Simulation summary

crystal & symmetry & system & functional & remark & result \\
\hline
(010)-oriented orthorhombic Ga₅AgCa₆ surface & Cmmm, #65 & 15.3 Å film & LDA & doubtful: the cells may differ in a second way, such as a distortion that only some of them made, so their differences needn't come from the stated change & average DOS within approximately ±0.2 eV of the Fermi level 0.506 states/eV per atom \\
SnCo & - & (101̄0) thin film, about 10 Å thick, with Si for the outermost Sn & rev-vdW-DF2 & - & average DOS within approximately ±0.2 eV of the Fermi level 0.917 states/eV per atom; spin polarization around the Fermi energy -38.59 %; largest on-site spin moment 0.391 Bohr magnetons \\
(112̄0)-oriented rhombohedral PdCoGe₂Si₂ surface & R3m, #160 & 5.9 Å film & HSE06 & - & average DOS within approximately ±0.2 eV of the Fermi level 0.335 states/eV per atom \\
NbPd2 & Immm & (010) surface, 11.7 Å film & HSE06 & - & average DOS within approximately ±0.2 eV of the Fermi level 0.587 states/eV per atom \\
VPt7 & I4/mmm & (100) surface, 9.7 Å film & PBEsol & - & average DOS within approximately ±0.2 eV of the Fermi level 1.139 states/eV per atom; spin polarization around the Fermi energy 18.34 %; largest on-site spin moment 0.985 Bohr magnetons \\
(110)-oriented tetragonal ZrYN₂ surface & P4/mmm, #123 & 7.0 Å film & WC & - & average DOS within approximately ±0.2 eV of the Fermi level 0.161 states/eV per atom \\
CaCo2BP & I4mm & - & rVV10 & - & average DOS within approximately ±0.2 eV of the Fermi level 0.380 states/eV per atom \\
Ir₂ZrSi & - & (001) thin film, about 10 Å thick (on the ordered crystal's own axes), with Co for the outermost Ir & PBEsol & - & average DOS within approximately ±0.2 eV of the Fermi level 0.724 states/eV per atom; spin polarization around the Fermi energy -17.87 %; largest on-site spin moment 0.709 Bohr magnetons \\
MgPd6Ga8 & - & (10-11) film, about 12 Å thick (on the ordered crystal's own axes), with In for the outermost Ga & r2SCAN & - & average DOS within approximately ±0.2 eV of the Fermi level 0.284 states/eV per atom \\
orthorhombic SnGaZnSb₃ & Imm2, #44 & - & r2SCAN & - & average DOS within approximately ±0.2 eV of the Fermi level 0.018 states/eV per atom \\
(100)-oriented monoclinic Nb₁₀Ta surface & C2/m, #12 & 16.2 Å film & r2SCAN+SOC & - & average DOS within approximately ±0.2 eV of the Fermi level 1.304 states/eV per atom \\
WNi3 & P63/mmc & (0001) surface, 8.4 Å film & TM & - & average DOS within approximately ±0.2 eV of the Fermi level 0.755 states/eV per atom \\
ZrIrCu & Cmcm & (100) surface, 8.4 Å film & r2SCAN & - & average DOS within approximately ±0.2 eV of the Fermi level 0.609 states/eV per atom \\
monoclinic GaNi₄Ta & C2/m, #12 & - & vdW-DF2 & - & average DOS within approximately ±0.2 eV of the Fermi level 0.558 states/eV per atom \\
(101̄0)-oriented hexagonal ZnCuBa₂ surface & P6₃/mmc, #194 & 11.6 Å film & HISS & doubtful: the k-mesh, or the interpolation on it, may be too coarse & average DOS within approximately ±0.2 eV of the Fermi level 0.749 states/eV per atom \\
(112̄0)-oriented hexagonal BiTi₄N₂S surface & P6̄m2, #187 & 4.8 Å film & PBEsol & - & average DOS within approximately ±0.2 eV of the Fermi level 0.796 states/eV per atom \\
(100)-oriented triclinic Cu₈BaP₄ surface & P1̄, #2 & 5.0 Å film & HSE06 & - & average DOS within approximately ±0.2 eV of the Fermi level 0.353 states/eV per atom \\
RhPdAs & - & (10-10) film, about 11 Å thick (on the ordered crystal's own axes), with Cu for the outermost Pd & HISS & - & average DOS within approximately ±0.2 eV of the Fermi level 0.220 states/eV per atom \\
Sr6MgAg & I4/mmm & (100) surface, 11.4 Å film & r2SCAN & doubtful & average DOS within approximately ±0.2 eV of the Fermi level 1.086 states/eV per atom \\
(311)-oriented cubic Cu₃Pt surface & Pm3̄m, #221 & 6.6 Å film & PBEsol & - & average DOS within approximately ±0.2 eV of the Fermi level 0.420 states/eV per atom \\
(001)-oriented orthorhombic AgYSi surface & Pnma, #62 & 11.9 Å film & PBEsol & - & average DOS within approximately ±0.2 eV of the Fermi level 0.431 states/eV per atom \\
(101̄0)-oriented hexagonal V₂Ti surface & P6₃/mmc, #194 & 4.3 Å film & LDA & - & average DOS within approximately ±0.2 eV of the Fermi level 1.565 states/eV per atom \\
rhombohedral Al₃Pd₄Zr & R3̄m, #166 & - & HSE06 & - & average DOS within approximately ±0.2 eV of the Fermi level 0.476 states/eV per atom \\
rhombohedral Al₄CuNi₂ & R3m, #160 & - & PBEsol & - & average DOS within approximately ±0.2 eV of the Fermi level 0.451 states/eV per atom \\
(110)-oriented tetragonal AlAuTi surface & I4mm, #107 & 8.3 Å film & r2SCAN & - & average DOS within approximately ±0.2 eV of the Fermi level 0.847 states/eV per atom \\
AlIn₈ & - & (100) thin film, about 10 Å thick, with Cd for the outermost In & HSE06 & - & average DOS within approximately ±0.2 eV of the Fermi level 0.321 states/eV per atom \\
Sc3Pd2 & P4/mbm & (100) surface, 3.6 Å film & MS1 & - & average DOS within approximately ±0.2 eV of the Fermi level 1.066 states/eV per atom \\
(112̄0)-oriented rhombohedral InSc₂Se surface & R3̄m, #166 & 7.3 Å film & LDA & - & average DOS within approximately ±0.2 eV of the Fermi level 0.915 states/eV per atom \\
CuAg₃ & - & (110) thin film, about 8 Å thick ({100} on the underlying cubic axes), with Cd for the outermost Ag & HSE06 & doubtful & average DOS within approximately ±0.2 eV of the Fermi level 0.221 states/eV per atom \\
Au3Ag2 & P4/m & (110) surface, 18.0 Å film & HSE06 & - & average DOS within approximately ±0.2 eV of the Fermi level 0.219 states/eV per atom \\
YZr3 & P63/mmc & (0001) surface, 7.8 Å film & vdW-DF2 & - & average DOS within approximately ±0.2 eV of the Fermi level 1.737 states/eV per atom \\
cubic ZnIrMnTi & F4̄3m, #216 & - & LDA & - & average DOS within approximately ±0.2 eV of the Fermi level 1.115 states/eV per atom; mean magnitude of the group velocity on the Fermi surface 1.554 10⁵ m/s; spin polarization around the Fermi energy -84.47 %; largest on-site spin moment 2.223 Bohr magnetons \\